When an O vacancy with added H near the interface of amorphous Al2O3 on amorphous In3GaZn2O8 (0.4 Å into the amorphous Al2O3 from interface 2) is calculated with DFT (r2SCAN) (remark: one site in one model; a nearby site is lower; a lower state of another sort isn't counted; includes a wider rearrangement of the stack; a lower structure may be missing; the passivant doesn't stay bonded at the defect; its depth differs with its charge; not checked against measurements), the binding energy Eb referenced to an isolated H atom, positive for a bound state, for the Fermi level at the valence band maximum of amorphous In₃GaZn₂O₈ is 3.70 eV, the Eb(H) at EF = midgap of a-In₃GaZn₂O₈ (vs. free H atom, Eb > 0 means bound) is 3.11 eV and the binding energy of H relative to a free H atom (positive if bound), Fermi level at the CBM of amorphous In₃GaZn₂O₈ is 2.52 eV.
When a Zn atom (bonded to 5 O; 3.65 Å from the defect) at interstitial H (charge -1; as H on metal; nearest metals In at 1.8 Å, Zn at 1.8 Å, Ga at 2.8 Å, In at 2.9 Å and Zn at 3.0 Å) in amorphous In-Ga-Zn-O (In:Ga:Zn = 4:2:3) is calculated with LAK on r²SCAN geometries (remark: such values missed their lab check; a learned potential made the glass; usually not the lowest form at this charge), the QCC C_Q for Zn-67 is -24.2 MHz.
When the reaction C6H6N* + H2O → aniline + OH* at a full inhibitor layer of aniline (bound by aniline + OH* → C6H6N* + H2O; 4.2 per nm²) on Cu₂O(100) with bridging OH at an areal density of 5.6/nm², standing in for copper's native oxide (surface cell area 1.43 nm²) is calculated with rev-vdW-DF2//r²SCAN+rVV10 (remark: r2SCAN+rVV10 missed its lab check on layers' densities and losses), the overall reaction energy, separated reactants to separated products is 0.52 eV.
When an isolated pair of neutral Li and V atoms (lowest electronic state found, head-on collision, by centre-of-mass energy) is calculated with scalar-relativistic CCSD(T) (remark: not checked against measurements), the internuclear separation at closest approach for E = 3000 eV is 0.1415 angstrom.
When the reaction MoO2Cl2 → MoO2Cl* + Cl* on Ru(0001), with a full layer of H in fcc hollows (1.01 nm² cell, gas at 10 Pa) is calculated with transition-state theory on rev-vdW-DF2//r²SCAN+rVV10 (remark: this method missed its lab check on sticking probabilities; a lower path may exist; another reaction may be faster; the product can fall back, so it assumes a further step that takes 1 s), the log10(net TOF / s⁻¹) at 150 °C, without competing reactions is -12.8, the log10(net TOF / s⁻¹) at 250 °C, without competing reactions is -12.8, the log10(net TOF / s⁻¹) at 350 °C, without competing reactions is -12.9 and the log10(net TOF / s⁻¹) at 450 °C, without competing reactions is -12.9.
When a C atom (bonded to N and 2 C; one of 2 alike) of intact adsorbed benzotriazole on amorphous Al₂O₃ with 7.2 OH groups/nm² (surface coverage 0.90 nm⁻²) is calculated with PBEsol ΔSCF on r²SCAN+rVV10 geometries (remark: its lab check passed, but had no case like this; one small patch, and a learned potential made the glass; the surface is metastable, as it has a lower form), the C 1s binding energy (referenced to the vacuum level of the adsorbate-free surface, calibrated to one measured line) is 291.36 eV.
We ran DFT-PBEsol on the clean m-HfO₂(1̄11) surface with an adsorbed Cu_3 cluster (unreacted with the surface) (remark: the same calculation in r2SCAN+rVV10 missed its lab check; the heaped form may be barely stable, or a saddle) and found that its energy of the heaped or upright form less the flat-lying form is 0.38 eV.
We ran HSE06-D3(BJ)//r²SCAN+rVV10 on the reaction N-H* + Mo(NtBu)2(NMe2)2 → N-Mo(NtBu)2(NMe2)* + HNMe2 (first ligand exchange) on β-phase Si₃N₄(0001) with surface group densities of 6.0 nm⁻² (NH₂) and 6.0 nm⁻² (NH) (1.50 nm² supercell) (remark: r2SCAN+rVV10 missed its lab check on barriers; includes a rearrangement after desorption) and found that its energetic span δE, max(Ej − Ei) with state j after state i, desorption included is 0.89 eV.
When CH₄ adspecies on the Al termination of RuAl(100) is calculated with r²SCAN+rVV10//rev-vdW-DF2 (remark: the same calculation in rev-vdW-DF2 missed its lab check on binding energies), the adsorption free energy in the harmonic approximation at 200 °C and 10 Pa is 0.66 eV, the adsorption free energy in the harmonic approximation at 300 °C and 10 Pa is 0.81 eV and the adsorption free energy in the harmonic approximation at 400 °C and 10 Pa is 0.95 eV.
When cyclo[CH(SiH)CHCHCHCH](ads) → Cp(ads) + SiH(ads) on the Si-terminated (111) surface of C54-TiSi₂ is calculated with r²SCAN+rVV10//rev-vdW-DF2 (remark: the same calculation in rev-vdW-DF2 missed its lab check), the Ea from the adsorbed reactant is 0.64 eV.
When the reaction O-H* + MoO2Cl2 → O-MoO2Cl* + HCl at a full inhibitor layer of pyridine (bound by pyridine → pyridine*; 2.1 per nm²) on amorphous SiO₂ with 4.1 OH/nm² (A = 1.45 nm², P = 10 Pa) is calculated with transition-state theory on HSE06-D3(BJ)//r²SCAN+rVV10 (remark: not checked against measurements; one patch of a glass that a learned potential made; the slab has a lower form; with estimated vibrations), the Arrhenius activation energy Ea with the adsorbed state as initial state, T = 400 °C is 0.95 eV, the log10 of the first-order rate constant for reaction of the adsorbed species, in s⁻¹, at 400 °C is 6.1, the base-10 logarithm of the reverse rate coefficient in s⁻¹ at 400 °C is 12.5 and the base-10 logarithm of the reactive sticking coefficient, 400 °C is -3.5.
When an O atom (bonded to C, and to Mo of the surface) of intact adsorbed W(CO)6 on clean (110) surface of molybdenum (surface coverage 0.89 nm⁻²) is calculated with r²SCAN+rVV10 (remark: partly dissociated, with a bond stretched by over 18%), the r(O-C) is 1.26 angstrom, the adsorbate–substrate bond distance d(O–Mo) is 2.15 angstrom and the perpendicular height above the outermost heavy atom of the adsorbate-free substrate is 2.2 angstrom.
When SiCl₂N(C(CH₃)(NCH₃))(CH₃)* + Cl* formation from SiCl₃N(C(CH₃)(NCH₃))(CH₃)* on (100)-oriented, Co/Si-terminated CoSi is calculated with harmonic transition-state theory on RPBE//rev-vdW-DF2 (remark: a lower, chelated state may have been missed; DFT didn't follow the whole path; the reactant is unbound in this method, so this means little), the decadic logarithm of the forward rate coefficient in s⁻¹ at 200 °C is 8.3, the decadic logarithm of the forward rate coefficient in s⁻¹ at 300 °C is 8.9 and the decadic logarithm of the forward rate coefficient in s⁻¹ at 400 °C is 9.4.
We ran r²SCAN+rVV10 on the reaction HCl(g) → Cl(surface) + 1/2 H2(g) on platinum (110) surface, bare before adsorption, with 13.8 × 10¹⁴ Cl atoms/cm² adsorbed (0.87 nm² supercell) (remark: this method missed its lab check; a rebuilt layer, which a real surface needn't reach; its electronic state is in doubt; r2SCAN+rVV10's magnetism here may be an artefact) and found that its average reaction energy from zero to this coverage is -0.46 eV.
When an O atom (bonded to 2 Ga and 1 Zn; 3.25 Å from the defect) at an O vacancy (charge 0; the missing O was bonded to 1 Ga and 2 Zn; nearest metals Zn at 1.6 Å, Ga at 1.7 Å, Zn at 1.8 Å, Zn at 2.7 Å and Zn at 3.3 Å) in amorphous InGaZnO₄ is calculated with LAK on r²SCAN geometries (remark: such values missed their lab check; a learned potential made the glass), the ¹⁷O quadrupolar coupling constant C_Q is 4.87 MHz.
We ran RPBE on an unsaturated bond on a Si atom bonded to three other Si atoms, close to the interface of HfO₂ on Si(001) (0.7 Å into the Si from interface 2, the lower (001) face of Si against HfO2, total charge 0, reaction: Si• + NH3 → Si-NH2 + H) (remark: one path at one site in one model; the released atom ends up bonded, not free; more than one step, with one saddle converged; not checked against measurements) and found that its transition-state energy relative to the isolated neutral dangling bond and gas-phase NH₃ is 1.21 eV.
When the gas-phase protolysis RhF6 + N2H4 → Rh(NH2NH)F5 + HF is calculated with ωB97M-V//ωB97X-D3(BJ) (remark: this method missed its lab check on transition metals' reaction enthalpies; a species has a lower, rearranged form; a species is a high-lying quartet, not what would really form), the 298 K reaction enthalpy is -320.2 kJ/mol, the reaction free energy ΔG at 100 °C and 1 bar is -327.5 kJ/mol, the reaction free energy ΔG at 200 °C and 1 bar is -329.5 kJ/mol, the reaction free energy ΔG at 300 °C and 1 bar is -331.9 kJ/mol and the reaction free energy ΔG at 400 °C and 1 bar is -334.4 kJ/mol.
We ran ωB97M-V/SMD//B3LYP-D4 on the cleavage by aqueous HF of the Si–N bond of Si(OH)₂-NH in cyclic Si(OH)₂NH(SiH₂NH), a cluster model for silicon nitride (adduct-free direct pathway, 1 M etchant, 3 added explicit waters) (remark: this method missed its lab check; ωB97M-V's Si-N barriers are far below those from measured etch rates) and found that its gas-phase electronic contribution to the activation free energy at 25 °C is 42.4 kJ/mol, its continuum solvation contribution to the Gibbs energy of activation at 25 °C is 4.2 kJ/mol, its vibrational zero-point term in the activation Gibbs energy at T = 25 °C is 3.9 kJ/mol, its thermal contribution to the activation enthalpy (excluding zero-point energy) at 25 °C is -0.4 kJ/mol and its entropic contribution (−TΔS‡) to the Gibbs free energy of activation at 25 °C is 2.3 kJ/mol.
We ran transition-state theory on optB88-vdW//r²SCAN+rVV10 on the reaction O-H* + MoO2Cl2 → O-MoO2Cl* + HCl at a full inhibitor layer of aniline (bound by aniline + OH* → C6H6N* + H2O; 2.7 per nm²), less one molecule per cell, on amorphous MoO₃, OH coverage 4.1 nm⁻² (native MoOx model) (A = 1.46 nm², P = 10 Pa) (remark: not checked against measurements; from a constrained structure, not a true saddle; one patch of a glass that a learned potential made; with estimated vibrations) and found that its base-10 logarithm of the reactive sticking coefficient, 400 °C is -2.6.
When the etch step *Al + *OH + HBr(g) → *Al-Br + H2O(g) (HBr turning OH into H2O) on (101̄0)-oriented AlN with one Al–OH bond per surface Al and one N–H bond per surface N (cell area 0.93 nm²) is calculated with r²SCAN+rVV10 (remark: the saddle covers only a later part of the step; the surface is metastable, as it has a lower form), the Al-Br distance at the transition state (a bond that the reaction forms) is 2.53 Å, the O-H distance at the transition state (a bond that the reaction forms) is 0.97 Å, the scissile Br–H bond length in the transition structure is 2.31 angstrom and the scissile O–Al bond length in the transition structure is 2.58 angstrom.
We ran ωB97X-D3(BJ) on gaseous Nb(NtBu)Cl⁺ (doublet, cation of: (tert-butylimido)chloroniobium) and found that its zero-point energy is 3.500 eV.
When the gas-phase dissociation TaCl4(OSiMe3) → TaCl4 + OSiMe3 is calculated with PBE0-D3(BJ)//ωB97X-D3(BJ) (remark: not checked against measurements), the bond dissociation energy at 0 K is 4.82 eV.
We ran BEEF-vdW on rev-vdW-DF2 geometries on an ordered monolayer of the carboxylic acid C9H18O2 (R-COOH → RCOO* + ½ H2, R = octyl) on clean (100) facet of TiN (grafting density 4.48 molecules/nm², 2 per simulation cell) (remark: this kind of calculation missed its lab check; such changes were mostly too negative) and found that its ΔWF upon coating is 0.24 eV.
When the etch step (*Si)2SiF2 + H2O(g) → (*Si)SiF2(OH) + *SiH (H2O breaking the Si-Si back bond; once the site has reacted with 1 F2) on Si(111) with a monolayer of F (one on each outermost Si atom) (cell area 1.15 nm²) is calculated with r²SCAN+rVV10 (remark: this method missed its lab check on barriers; a higher saddle may lie on the way; an adsorbed atom starts beneath the surface; other bonds change too; the saddle covers only a later part of the step; the saddle covers only part of the step), the reverse barrier is 1.47 eV.
When H2O adsorbed on a full inhibitor layer of bis(dimethylamino)dimethylsilane (bound by SiMe2(NMe2)2 → SiC6H17N2* + ½ H2; 0.7 per nm²) on bare cobalt(0001) (A = 1.47 nm², P = 10 Pa) is calculated with transition-state theory on rev-vdW-DF2//r²SCAN+rVV10 (remark: r2SCAN+rVV10 missed its lab check on layers' densities and losses), the log10 of the equilibrium site occupancy (fraction of sites) by the intact molecule at 250 °C, neglecting reactions is -7.5.
When the reaction H* + H* → H2(g) (recombinative desorption) at the two atoms of one dimer (Si-H and Si-H) on otherwise clean 2×1 surface of fully strained Si₀.₇₅Ge₀.₂₅(001) on Si, in-plane strain −1.0% (2.36 nm² supercell) is calculated with r²SCAN+rVV10 (remark: this method missed its lab check on barriers; one random arrangement of the alloy), the forward activation energy is 2.46 eV and the Ea,rev (from adsorbed products) is 0.49 eV.
We ran HSE06//r²SCAN+rVV10 on the reaction HBr(g) → HBr(surface, split or whole) on (101̄0) surface of wurtzite ZnO with 8.9 HBr per nm² adsorbed on the bare surface (1.34 nm² supercell) (remark: not checked against measurements; a rebuilt layer, which a real surface needn't reach) and found that its average reaction energy from zero to this coverage is -1.72 eV and its coverage-averaged reaction energy, 6.0 nm⁻² → this coverage is -1.31 eV.
We ran optB86b-vdW on r²SCAN geometries on the Na_Ni defect in Al1 Ni1 (space group Pm3̄m, cubic) (remark: not checked against measurements) and found that its solution energy of Na relative to bulk Na and bulk Ni is 3.23 eV.
When electron-impact ion-pair formation from gas-phase HfF₂ giving HfF⁺ and F⁻ is calculated with PBE0-D3(BJ)//ωB97X-D3(BJ) (remark: not checked against measurements; the spin-orbit correction may lower a closed shell slightly too much), the minimum energy thermochemically required for the reaction at 0 K is 10.48 eV.
We ran scalar-relativistic CCSD(T) on an isolated pair of neutral Ni and Tc atoms (lowest electronic state found, relative to the separate atoms) (remark: not checked against measurements; less sure, as one determinant describes the pair poorly) and found that its interatomic potential energy U(r) at r = 0.8 Å is 308.4 eV, its interatomic potential energy U(r) at r = 0.9 Å is 181.6 eV, its interatomic potential energy U(r) at r = 1 Å is 109.1 eV, its interatomic potential energy U(r) at r = 1.1 Å is 65.74 eV, its interatomic potential energy U(r) at r = 1.2 Å is 39.43 eV and its interatomic potential energy U(r) at r = 1.3 Å is 23.47 eV.
When wurtzite Al₀.₇₅Sc₀.₂₅N doped with 8.33% B on the cation sites ((0001) layer biaxially strained by -3%, one Al₃₂Sc₁₂B₄N₄₈ quasirandom cell, no configurational averaging) is calculated with DFT (LDA) (remark: the same calculation in r2SCAN+rVV10 missed its lab check), the high-frequency dielectric constant perpendicular to the c axis is 5.32 and the ε∞ (E ∥ c) is 5.52.
We ran HSE06 on r²SCAN+rVV10 geometries on α-PbO2-type TiO2 with 1 Sr for Ti and 1 O vacancy in 8 formula units (lowest arrangement found, stress-free) (remark: the same calculation in r2SCAN+rVV10 missed its lab check; the α-PbO2-type cell is probably only metastable; the α-PbO2-type cell is partly reconstructed; these methods wrongly put other TiO2 phases below rutile; the α-PbO2-type cell's phonons weren't tested) and found that its E_rel (rutile reference) is 17.6 meV per formula unit.